DFT-r2SCAN predicts that Sc2Zn3Ga2 (C2/m) has a mean Bader charge (Sc) of 1.50 e, a mean Bader charge (Zn) of -0.45 e and a mean Bader charge (Ga) of -0.82 e.
DFT-r2SCAN gives YMnCo4 (F-43m) a mean Bader charge (Y) of 1.55 e, a mean Bader charge (Mn) of 0.40 e and a mean Bader charge (Co) of -0.49 e.
DFT-r2SCAN gives Cr2RuPt9 (P4/mmm) a mean Bader charge (Cr) of 1.18 e, a mean Bader charge (Ru) of 0.57 e and a mean Bader charge (Pt) of -0.33 e.
DFT-r2SCAN predicts that Mg4Au (I4/m) has a mean Bader charge (Mg) of 0.88 e and a mean Bader charge (Au) of -3.53 e.
DFT-r2SCAN predicts that CaRu4B4 (P42/nmc) has a mean Bader charge (Ca) of 1.39 e, a mean Bader charge (Ru) of -0.13 e and a mean Bader charge (B) of -0.22 e.
DFT-r2SCAN predicts that hexagonal NbSi2 has a mean Bader charge (Nb) of 0.90 e and a mean Bader charge (Si) of -0.45 e.
r2SCAN+rVV10 gives Ba3SrAs3 (P213) a mean Bader charge (Ba) of 1.26 e, a mean Bader charge (Sr) of 1.40 e and a mean Bader charge (As) of -1.72 e.
r2SCAN+rVV10 gives Na3YbBr6 (C2) a mean Bader charge (Na) of 0.87 e, a mean Bader charge (Yb) of 1.95 e and a mean Bader charge (Br) of -0.76 e.